r²SCAN predicts that Cs₃AmSb₂O₆ (P3̄m1) has a m_e* (∥ ab) of 2.5 m_0 and an electron effective mass along [001] of 5.4 m_0.
r2SCAN+U gives Cs₂KMnF₆ (I4/mmm) a m_e* (∥ ab) of 4.0 m_0.
r²SCAN predicts that LiNpO₂(AsO₄) (P1̄) has an electron mass 13° off the [111] direction of 2.2 m_0, an electron mass 23° off the [011̄] direction of 6.4 m_0 and a m_e* at 11° from the (100) plane normal of 13 m_0.
r2SCAN+rVV10 gives InHfF5 (Immm) an effective mass of electrons along the crystallographic b axis of 0.45 m_0, an electron effective mass along a of 0.66 m_0 and an electron effective mass along [001] of 0.82 m_0.
r²SCAN gives Zn₃MnS₄ (Pmn2₁) an electron effective mass along [001] of 0.37 m_0, an electron effective mass along a of 0.38 m_0 and an effective mass of electrons along the crystallographic b axis of 0.48 m_0.
r²SCAN predicts that Ba3SrSi8O8N8 (P1) has an effective mass of electrons along the crystallographic b axis of 0.62 m_0 and an electron effective mass along a of 1.0 m_0.
r²SCAN gives Cu₃AsS₃ (C2/c) an electron effective mass in a direction tilted 19 degrees from the c axis of 0.41 m_0, an effective mass of electrons along the crystallographic b axis of 0.62 m_0 and a m_e* at 19° from the (100) plane normal of 1.5 m_0.
r²SCAN predicts that PdV₃O₉ (C2/c) has an electron mass 12° off the [101̄] direction of 1.1 m_0, an effective mass of electrons along the crystallographic b axis of 1.3 m_0 and an electron mass 11° off the [101] direction of 3.2 m_0.
r2SCAN+rVV10 predicts that MnPt₃Se₈ (R3̄m) has a m_e* (∥ ab) of 0.55 m_0 and an electron effective mass along [001] of 0.51 m_0.
r2SCAN+rVV10 predicts that NaCaBi (P6̄2m) has a m_e* (∥ ab) of 0.13 m_0 and an electron effective mass along [001] of 0.080 m_0.
r²SCAN predicts that RbSmP₄O₁₂ (C2/c) has an effective mass of electrons along the crystallographic b axis of 0.49 m_0, an electron mass 16° off the [101̄] direction of 0.52 m_0 and an electron effective mass along [101] of 0.56 m_0.
r2SCAN+rVV10 gives AgNbBr₆ (R3̄) a m_e* (∥ ab) of 1.1 m_0 and an electron effective mass along [001] of 4.0 m_0.
r²SCAN predicts that Ca4AsNSe (I4mm) has a m_e* (∥ ab) of 0.32 m_0 and an electron effective mass along [001] of 1.1 m_0.
r2SCAN+rVV10 gives SbOSe (C2) an effective mass of electrons along the crystallographic b axis of 0.36 m_0, an electron effective mass in a direction tilted 32 degrees from the c axis of 0.56 m_0 and an electron mass 24° off the [101] direction of 0.80 m_0.
r²SCAN gives K₃AgO₂ (Pnnm) an effective mass of electrons along the crystallographic b axis of 0.81 m_0, an electron effective mass along a of 1.1 m_0 and an electron effective mass along [001] of 1.1 m_0.
r2SCAN+rVV10 predicts that C₁₂H₁₆Br₂N₂Na₂O₇S₂ (C2) has a m_e* at 6° from the ab-plane normal of 5.4 m_0, an effective mass of electrons along the crystallographic b axis of 6.2 m_0 and an electron effective mass m_e* at 6° from a of 30 m_0.
r²SCAN predicts that Cs₂C₂O₄ (P2₁/c) has an electron effective mass m_e* at 4° from a of 1.9 m_0, an effective mass of electrons along the crystallographic b axis of 6.0 m_0 and a m_e* at 4° from the ab-plane normal of 19 m_0.
r²SCAN predicts that SrAg(SeO₃)₂ (C2/c) has an effective mass of electrons along the crystallographic b axis of 3.9 m_0.
r²SCAN gives CsNaSeF6 (P312) a m_e* (∥ ab) of 2.1 m_0 and an electron effective mass along [001] of 2.2 m_0.
r2SCAN+U gives CuCo₂F₆ (P4₂/mnm) a m_e* (∥ ab) of 2.9 m_0.
r2SCAN+rVV10 gives PtBr₄ (P2/c) an electron mass 10° off the [101̄] direction of 1.4 m_0, an electron mass 11° off the [101] direction of 3.3 m_0 and an effective mass of electrons along the crystallographic b axis of 4.4 m_0.
r²SCAN gives CaPtF6 (P-31c) a m_e* (∥ ab) of 10 m_0 and an electron effective mass along [001] of 3.5 m_0.
r2SCAN+rVV10 predicts that C11H16O8 (P21) has an electron effective mass along a of 5.7 m_0 and an effective mass of electrons along the crystallographic b axis of 9.6 m_0.
r²SCAN gives Pb₃PoO₄Br₂ (Amm2) an electron effective mass along a of 0.30 m_0, an effective mass of electrons along the crystallographic b axis of 0.31 m_0 and an electron effective mass along [001] of 0.92 m_0.